When MnInGaTe4 (space group I-4, No. 82) (cell parameters taken from MgInGaTe4) is calculated with PBEsol, the net magnetic moment is 0.71 μB per atom.

When VNi2 (space group Cmcm, No. 63) is calculated with r2SCAN+rVV10, the net magnetic moment is 0.21 μB per atom.

When CoFeO3 (space group R3c) (on the lattice of TiFeO3) is calculated with MS1, the net magnetic moment is 0.20 μB per atom.

When Mn2OSe (space group Fdd2, No. 43) is calculated with HSE06, the net magnetic moment is 0.00 μB per atom.

We ran rVV10 on CoSiSO2 (space group Pmc21, No. 26) (at 4 GPa) and found that its net magnetic moment is 0.20 μB per atom.

When MnAgGa (space group P63/mmc) is calculated with PBEsol, the net magnetic moment is 1.13 μB per atom.

We ran PBEsol on SrRuNiO6 (space group P312) and found that its net magnetic moment is 0.22 μB per atom.

When VFeSb (space group P63/mmc, No. 194) (uniaxial strain ∥ [1-100]: -1.5%) is calculated with PBEsol (remark: doubtful), the net magnetic moment is 0.17 μB per atom.

We ran LDA+U on fluorite-type erbium dihydride ((110) biaxial strain, ε = +2%) and found that its net magnetic moment is 0.93 μB per atom.

We ran PBEsol+SOC on RhCo2Sn (space group P4/mmm, No. 123) and found that its net magnetic moment is 0.76 μB per atom.

We ran PBEsol on MnSn4 (space group Fmmm, No. 69) and found that its net magnetic moment is 0.00 μB per atom.

We ran PBEsol on VCuNi (space group P-6m2, No. 187) (cell parameters taken from VPtNi) (remark: doubtful) and found that its net magnetic moment is 0.00 μB per atom.

When MnZnCl2 (space group C2/m, No. 12) is calculated with r2SCAN, the net magnetic moment is 0.00 μB per atom.

We ran r2SCAN on Ba2Mn4Pb3Ge (space group Amm2) (remark: not the ground state) and found that its net magnetic moment is 1.62 μB per atom.

We ran HSE06 on VPd3Au2 (space group Cmmm, No. 65) (remark: not the ground state) and found that its net magnetic moment is 0.46 μB per atom.

When Cs2Ni2CoS4 (space group Fmmm, No. 69) is calculated with HSE06, the net magnetic moment is 0.11 μB per atom.

We ran MS-PBEl on AgMnO2 (space group C2/m, No. 12) (remark: not the ground state) and found that its net magnetic moment is 1.00 μB per atom.

We ran SCAN on Na2Rh (space group Fm-3m, No. 225) (at 3 GPa) and found that its net magnetic moment is 0.32 μB per atom.

When Eu2CdBi2 (space group Cmc21) is calculated with HSE06 (remark: doubtful: it relaxed to a cell whose proportions differ from the given one's by over 8%), the net magnetic moment is 2.80 μB per atom.

We ran PBEsol+SOC on Co7Al (space group Fm-3m, No. 225) (uniaxial strain ∥ [001]: -1.5%) and found that its net magnetic moment is 1.26 μB per atom.

When Rh3Cu2In (space group P4/mmm, No. 123) (cell parameters taken from Rh3Zn2In) is calculated with PBEsol, the net magnetic moment is 0.22 μB per atom.

When FeCu4S4 (space group I-42m, No. 121) (uniaxial ε_[001] = +3%, ε⊥ = 0) is calculated with r2SCAN, the net magnetic moment is 0.44 μB per atom.

We ran MS-B86bl on RbCrSe2 (space group R3m, No. 160) and found that its net magnetic moment is 0.75 μB per atom.

When Zr2MoS6 (space group C2/m, No. 12) is calculated with optB88-vdW, the net magnetic moment is 0.19 μB per atom.

We ran PBEsol on gamma′-tetracobalt nitride (uniaxial strain ∥ [111]: +2%) and found that its net magnetic moment is 1.24 μB per atom.

When CaFeO4 (calcium ferrate(VI)) (space group I41/a, No. 88) is calculated with AM05, the net magnetic moment is 0.00 μB per atom.

When NbCr3C4 (space group Pm-3m, No. 221) is calculated with PBEsol, the net magnetic moment is 0.47 μB per atom.

When CrGe (chromium monogermanide) (space group P213, No. 198) ((001) biaxial strain, ε = +1.5%) is calculated with rev-vdW-DF2+SOC, the net magnetic moment is 0.51 μB per atom.

When Gd2Co2Si3Ge3 (space group C2, No. 5) is calculated with HISS, the net magnetic moment is 1.39 μB per atom.

We ran PBEsol on TbCo2B2 (space group I4/mmm, No. 139) (remark: not the ground state) and found that its net magnetic moment is 1.21 μB per atom.

When FePdPt2 (space group P4/mmm, No. 123) is calculated with PBEsol, the net magnetic moment is 1.06 μB per atom.

We ran r2SCAN on CoCu2In (space group P4/mmm, No. 123) (cell parameters taken from PdCu2In) and found that its net magnetic moment is 0.46 μB per atom.